{"formula": "NiPdMn", "sg": "P-6m2", "xc": "AM05", "net magnetization [μ_B/atom]": 1.53}
{"formula": "D019 Fe3Ge", "sg": "P63/mmc", "case": "(10-11) facet, 12.0 Å thin film", "xc": "r2SCAN", "density of states N(E) averaged over approximately EF ± 0.2 eV [states/eV per atom]": 0.581, "degree of spin polarisation around EF [%]": -30.65, "maximum local spin moment [μ_B]": 2.965}
{"formula": "Zr2IrZn", "sg": "P21/m", "case": "(010) surface, 8.6 Å film", "xc": "SG4", "remark": "doubtful: it includes the strain energy of another functional's geometry", "surface energy γ [J m-2]": 2.01}
{"formula": "PdTi10Sb5", "sg": "C2", "case": "neutral C in an interstitial position, simulation box of 32 atoms", "xc": "OFR2", "density of states N(E) averaged over approximately EF ± 0.4 eV [states/eV per atom]": 0.881}
{"formula": "In3NiCa3Ge2", "sg": "P-62m", "case": "(10-10) facet, 6.3 Å thin film", "xc": "PBEsol", "density of states N(E) averaged over approximately EF ± 0.2 eV [states/eV per atom]": 0.911}
{"formula": "YFeB", "sg": "P4/nmm", "xc": "HSE06", "density of states N(E) averaged over approximately EF ± 0.2 eV [states/eV per atom]": 0.472, "degree of spin polarisation around EF [%]": -8.59, "maximum local spin moment [μ_B]": 1.905}
{"formula": "TiNbGe", "sg": "P-62m", "xc": "HSE06", "density of states N(E) averaged over approximately EF ± 0.4 eV [states/eV per atom]": 0.535}
{"formula": "PtNiAl3", "sg": "P3m1", "xc": "HSE12", "density of states N(E) averaged over approximately EF ± 0.4 eV [states/eV per atom]": 0.172, "energy of mixing ΔE_mix (reference states: Al3Ni2 and Al3Pt2, both in space group P-3m1) [meV/atom]": 11.18}
{"formula": "aluminum diboride", "sg": "P6/mmm", "case": "(10-11) facet, 18.3 Å thin film", "xc": "HISS", "density of states N(E) averaged over approximately EF ± 0.2 eV [states/eV per atom]": 0.072}
{"formula": "CaPd2Sn", "sg": "Pmmn", "case": "(001) surface, 10.6 Å film", "xc": "PBEsol", "surface energy γ [J m-2]": 0.62}
{"formula": "Ga3Cu2La", "sg": "P6/mmm", "case": "neutral interstitial Cu, 36 atoms per supercell, pure elements as reference", "xc": "r2SCAN", "formation energy [eV]": 2.21}
{"formula": "Ni4Pd", "sg": "I4/mmm", "case": "(101) facet, 10.1 Å thin film", "xc": "PBEsol", "density of states N(E) averaged over approximately EF ± 0.2 eV [states/eV per atom]": 1.705, "degree of spin polarisation around EF [%]": -77.32, "maximum local spin moment [μ_B]": 0.823}
{"formula": "Cu4PtCo", "sg": "P-3m1", "xc": "PBEsol", "shear sound speed (polycrystalline) [km/s]": 2.599, "Debye temperature ΘD from the average sound velocity [K]": 378.2}
{"formula": "YCoSi", "sg": "P4/nmm", "case": "(100) surface, 5.9 Å film", "xc": "HSE06", "workfunction [eV]": 3.32}
{"formula": "InGa2P3", "sg": "P3m1", "case": "neutral H interstitial, 36-atom cell", "xc": "r2SCANh", "remark": "doubtful: differences from other cells or methods may come from unequal k-meshes, smearings or other settings", "theoretical max. energy gap near EF [eV]": 0.731, "total spin magnetic moment of the cell [μ_B]": 1, "maximum local spin moment [μ_B]": 0.171}
{"formula": "Cu7Ag2", "sg": "I4/mmm", "xc": "r2SCAN+SOC", "remark": "doubtful: it includes the strain energy of another functional's geometry", "heat of formation [eV per atom]": 0.05}
{"formula": "BiCdSb", "sg": "P1", "xc": "HSE06", "density of states N(E) averaged over approximately EF ± 0.4 eV [states/eV per atom]": 0.336}
{"formula": "MoWTa2S8", "sg": "Imm2", "case": "P on the S site (site 3 of 4), 1 of 16 replaced", "xc": "LDA", "density of states N(E) averaged over approximately EF ± 0.4 eV [states/eV per atom]": 0.348}
{"formula": "CsBr2", "sg": "C2/m", "xc": "PBEsol", "bulk modulus K [GPa]": 10}
{"formula": "SnPt2LaP", "sg": "P4/nmm", "case": "(110) facet, 4.5 Å thin film", "xc": "HISS", "remark": "doubtful", "density of states N(E) averaged over approximately EF ± 0.2 eV [states/eV per atom]": 0.474}
{"formula": "ZnFr2F5", "sg": "P4/mmm", "case": "neutral F-site vacancy (6-fold site), 32 atoms per supercell, pure elements as reference", "xc": "PET-MAD-S 1.6 (machine-learned potential)", "formation energy [eV]": -0.24}
{"formula": "CdLu", "case": "thin film exposing the (110) face, approx. thickness 13 Å, Hg instead of the outermost Cd", "xc": "PBEsol", "average nearest-neighbor distance [Å]": 3.081, "vertical distance between the top and bottom atoms [Å]": 10.20, "minimum distance d_min from a substitution site to any atom in the rest of the slab [Å]": 3.025}
{"formula": "Cu2LaF8", "sg": "I422", "case": "neutral Xe in an interstitial position, 33 atoms per supercell, pure elements as reference", "xc": "r2SCAN", "remark": "doubtful: the cell isn't fully relaxed", "formation energy [eV]": 0.98}
{"formula": "Ir3Ti4", "sg": "P-1", "xc": "HSE06", "density of states N(E) averaged over approximately EF ± 0.4 eV [states/eV per atom]": 0.454}
{"formula": "Au3PdV4Ti8", "sg": "Cm", "xc": "r2SCAN", "D_calc [g/cc]": 8.608, "average nearest-neighbor distance [Å]": 2.551, "lattice parameter a [Å]": 9.947, "unit-cell edge length b [Å]": 9.998, "c-axis lattice parameter [Å]": 7.030, "conventional unit cell angle β [°]": 134.9}
{"formula": "rubidium calcium chloride", "sg": "P4/mbm", "case": "(100) facet, 11.0 Å thin film", "xc": "HSE06", "average nearest-neighbor distance [Å]": 2.806, "vertical distance between the film's topmost and bottommost nuclei [Å]": 10.26, "shortest interatomic distance d_min [Å]": 2.593}
{"formula": "AuCuF6", "sg": "P21/c", "case": "(010) surface, 8.3 Å film", "xc": "PBEsol", "average nearest-neighbor distance [Å]": 1.874, "vertical distance between the film's topmost and bottommost nuclei [Å]": 7.829, "shortest interatomic distance d_min [Å]": 1.730}
{"formula": "RuLa2CaO6", "sg": "P21/c", "case": "neutral interstitial La, 40 atoms per supercell, pure elements as reference", "xc": "HSE06", "remark": "doubtful: it includes the strain energy of another functional's geometry", "formation energy [eV]": 2.20}
{"formula": "TiPdGe", "sg": "P-62m", "case": "Sb substituting for Pd, 11.1% Sb", "xc": "r2SCAN", "lattice parameter a [Å]": 6.632, "c-axis lattice parameter [Å]": 3.789, "average distance from the dopant site to its 4 nearest neighbors [Å]": 2.771, "relative change in mean atomic volume [%]": 2.444}
{"formula": "BiSbSi2O7", "sg": "C2", "xc": "SevenNet-0+D3(BJ) (machine-learned potential)", "frequency of the highest optical mode at Γ in the computed cell [cm-1]": 1012}
{"formula": "RuLi4H6", "sg": "R-3c", "case": "neutral Ru-site vacancy, simulation box of 44 atoms", "xc": "r2SCAN", "mean outward displacement of first-shell atoms from the defect site [Å]": 0.230, "maximum change in position of a host atom [Å]": 0.381}
{"formula": "In4N2PAs", "sg": "P3m1", "case": "neutral In-site vacancy (next to 4 N), 32 atoms per supercell, pure elements as reference", "xc": "r2SCAN", "formation energy [eV]": 4.63}